Simulation summary

Task: estimate the r²SCAN result for TaNbMo (space group I4/mmm).
Answer: electronic density of states near the Fermi level (within about 0.4 eV) 0.912 states/eV per atom, largest normal-mode wavenumber at the simulation cell's Brillouin-zone center 243.4 cm⁻¹ and enthalpy of mixing ΔH_mix from the P4/mmm end members TaMo₂ and TaNb₂ 14.92 meV per atom

Q: What does rev-vdW-DF2 give for La₄SnPb₃O₄ (space group I4mm) (remark: doubtful)?
A: The electronic density of states near the Fermi level (within about 0.4 eV) is 0.314 states/eV per atom.

Task: estimate the r²SCAN result for Ta₃Nb₃Mo₂WMn₃ (space group Imm2).
Answer: electronic density of states near the Fermi level (within about 0.4 eV) 0.640 states/eV per atom, largest normal-mode wavenumber at the simulation cell's Brillouin-zone center 258.5 cm⁻¹ and enthalpy of mixing ΔH_mix from the F4̄3m end members TaNbMoMn and TaNbWMn -0.444 meV per atom

Q: What does HISS give for FePt2Mn (space group C2/m) (remark: doubtful: the cell isn't fully relaxed)?
A: The electronic density of states near the Fermi level (within about 0.4 eV) is 0.225 states/eV per atom, the spin polarisation near the Fermi level is -16.92 % and the largest local spin magnetic moment μ_spin is 4.436 μB.

Task: estimate the HSE06 result for SnPbGe2Te6 (space group P312).
Answer: electronic density of states near the Fermi level (within about 0.4 eV) 0.227 states/eV per atom

Task: estimate the vdW-DF3-opt2 result for Nb₄Pd (space group Fmmm).
Answer: electronic density of states near the Fermi level (within about 0.4 eV) 1.019 states/eV per atom

Q: What does LDA give for Ti₂WNi (space group Immm)?
A: The electronic density of states near the Fermi level (within about 0.4 eV) is 0.721 states/eV per atom.

Q: What does WC give for Hf₂TaV₃N₆ (space group R32)?
A: The electronic density of states near the Fermi level (within about 0.4 eV) is 0.434 states/eV per atom.

Q: What does PBEsol give for ThCr2Si2-type GdIr₂Si₂?
A: The electronic density of states near the Fermi level (within about 0.4 eV) is 0.363 states/eV per atom and the largest local spin magnetic moment μ_spin is 7.019 μB.

Q: What does PBEsol give for ZnHf₂In₃ (space group P2/m)?
A: The electronic density of states near the Fermi level (within about 0.4 eV) is 0.390 states/eV per atom and the largest normal-mode wavenumber at the simulation cell's Brillouin-zone center is 186.6 cm⁻¹.

Q: What does LDA give for Pd₂InF₈ (space group C2/m) (-0.5% uniaxial strain along [010])?
A: The electronic density of states near the Fermi level (within about 0.4 eV) is 0.259 states/eV per atom, the strain energy per atom is 0.083 meV per atom and the uniaxial tensile stress (negative in compression) is -0.503 GPa.

Task: estimate the LDA result for Ru₂CuAl₃ (space group P4/mmm).
Answer: electronic density of states near the Fermi level (within about 0.4 eV) 0.400 states/eV per atom

Q: What does PBEsol give for Si₄As₇N (space group R3)?
A: The electronic density of states near the Fermi level (within about 0.4 eV) is 0.206 states/eV per atom and the enthalpy of mixing ΔH_mix from the Pa3̄ end members SiN₂ and SiAs₂ is 155.2 meV per atom.

Q: What does r²SCAN give for Nb₄C₃N (space group Fmm2)?
A: The electronic density of states near the Fermi level (within about 0.4 eV) is 0.632 states/eV per atom, the largest normal-mode wavenumber at the simulation cell's Brillouin-zone center is 588.3 cm⁻¹ and the enthalpy of mixing ΔH_mix from the P6̄m2 end members NbN and NbC is -15.96 meV per atom.

Task: estimate the PBEsol result for Ta₃Co₄Rh (space group Cmmm).
Answer: electronic density of states near the Fermi level (within about 0.4 eV) 0.968 states/eV per atom, Hill shear modulus 60.38 GPa, Young's modulus E in the Hill approximation 168.1 GPa, largest normal-mode wavenumber at the simulation cell's Brillouin-zone center 263.5 cm⁻¹, Voigt-Reuss-Hill Poisson ratio ν_VRH 0.392 and polycrystalline longitudinal elastic wave velocity vl 4.950 km s⁻¹

Q: What does PBEsol give for Ca₂ZnNi₂ (space group C2/m)?
A: The electronic density of states near the Fermi level (within about 0.4 eV) is 0.552 states/eV per atom.

Q: What does N12 give for HfTi₄Se₁₀ (space group P3̄m1) (on the lattice of HfZr4Se10)?
A: The electronic density of states near the Fermi level (within about 0.4 eV) is 0.573 states/eV per atom.

Task: estimate the SG4 result for In₃Se₂S₂ (space group C2/m).
Answer: electronic density of states near the Fermi level (within about 0.4 eV) 0.187 states/eV per atom

Q: What does r²SCAN+SOC give for VW (space group Cmmm)?
A: The electronic density of states near the Fermi level (within about 0.4 eV) is 0.919 states/eV per atom.

Q: What does PBEsol give for Cu3V2O8 (space group P-1) (remark: doubtful: it relaxed to a cell whose proportions differ from the given one's by over 8%)?
A: The electronic density of states near the Fermi level (within about 0.4 eV) is 0.319 states/eV per atom, the spin polarisation near the Fermi level is -37.27 % and the largest local spin magnetic moment μ_spin is 0.505 μB.

Task: estimate the PBEsol result for Pt₃Sn₄ (space group C2/m).
Answer: electronic density of states near the Fermi level (within about 0.4 eV) 0.343 states/eV per atom, Hill shear modulus 38.51 GPa, Young's modulus E in the Hill approximation 104.3 GPa, largest normal-mode wavenumber at the simulation cell's Brillouin-zone center 201.2 cm⁻¹, Voigt-Reuss-Hill Poisson ratio ν_VRH 0.354 and polycrystalline longitudinal elastic wave velocity vl 3.730 km s⁻¹

Q: What does optPBE-vdW give for Zr₂S (space group P3̄m1)?
A: The electronic density of states near the Fermi level (within about 0.4 eV) is 0.503 states/eV per atom.

Task: estimate the PBEsol result for W2Mo4CoRu3 (space group Amm2).
Answer: electronic density of states near the Fermi level (within about 0.4 eV) 1.024 states/eV per atom, spin polarisation near the Fermi level -19.79 %, largest normal-mode wavenumber at the simulation cell's Brillouin-zone center 244.0 cm⁻¹ and largest local spin magnetic moment μ_spin 1.294 μB

Task: estimate the PBEsol result for Pt₄Ag (space group C2/m).
Answer: electronic density of states near the Fermi level (within about 0.4 eV) 1.188 states/eV per atom and largest normal-mode wavenumber at the simulation cell's Brillouin-zone center 219.8 cm⁻¹

Task: estimate the HSE06 result for HfTi₅Mo₂Ga₄ (space group C2/m) (+2.4% biaxial strain in the (001) plane).
Answer: electronic density of states near the Fermi level (within about 0.4 eV) 0.364 states/eV per atom, strain energy per atom 15.95 meV per atom and average in-plane normal stress (+ tensile, − compressive) 6.296 GPa

Task: estimate the r²SCAN result for Fe₂ZnGaAl₂ (space group Amm2).
Answer: electronic density of states near the Fermi level (within about 0.4 eV) 0.619 states/eV per atom

Q: What does r²SCAN give for MnRh₂In (space group R3̄m)?
A: The electronic density of states near the Fermi level (within about 0.4 eV) is 0.439 states/eV per atom and the largest local spin magnetic moment μ_spin is 4.147 μB.

Q: What does r²SCAN give for Pd2InHf (space group Cmmm)?
A: The electronic density of states near the Fermi level (within about 0.4 eV) is 0.450 states/eV per atom.

Task: estimate the r²SCAN+SOC result for MgTa3B8 (space group P6/mmm).
Answer: electronic density of states near the Fermi level (within about 0.4 eV) 0.237 states/eV per atom

Q: What does PBEsol give for SrIrIn₂ (space group Cmcm)?
A: The electronic density of states near the Fermi level (within about 0.4 eV) is 0.498 states/eV per atom.

Task: estimate the MS-PBEl result for LaCuAl3 (space group Fmm2).
Answer: electronic density of states near the Fermi level (within about 0.4 eV) 0.293 states/eV per atom

Q: What does PBEsol give for HfTi₂C₃ (space group P3̄m1) (at 5 GPa)?
A: The electronic density of states near the Fermi level (within about 0.4 eV) is 0.136 states/eV per atom.